Computed values

HISS+SOC predicts that In4Al2As3P3 (P3m1) has a calculated direct band gap of 1.631 eV. HSE06 predicts that trigonal KRbSnCl6 (No. 156) has a calculated band-gap energy of 4.04 eV. HSE06 gives orthorhombic Co2C (No. 58) (biaxial ε_∥ = -0.75%, (001) plane) (remark: without LO-TO splitting) a top zone-centre optical mode of 679 cm^-1. PBEsol gives tetragonal ScLa2Ga3 (No. 123) an average DOS within approximately ±0.2 eV of the Fermi level of 0.606 states/eV per atom, a VRH shear modulus G of 32.18 GPa, an isotropic Young's modulus in the Voigt–Reuss–Hill (VRH) scheme of 82.95 GPa, a C11 of 83.03 GPa, a C12 of 56.35 GPa and a C13 of 52.69 GPa. OFR2 predicts that monoclinic CsRbAu2Te2Se4 (No. 5) has a reciprocal of the direction-averaged inverse hole effective mass of 0.693 m0. AM05 predicts that orthorhombic HfWTi2C4 (No. 47) (remark: doubtful: it includes the strain energy of another functional's geometry) has a formation energy per atom of -0.74 eV atom⁻¹. r²SCAN predicts that hexagonal BiTeF (No. 186) has a lowest zone-center optical phonon frequency (negative if imaginary) of 10.26 cm^-1, an average high-frequency dielectric constant of 8.083 and a polarization-averaged long-wavelength refractive index of 2.843. PBEsol gives orthorhombic Na2ZrO3 (No. 65) a V/N of 12.9 Å3/atom.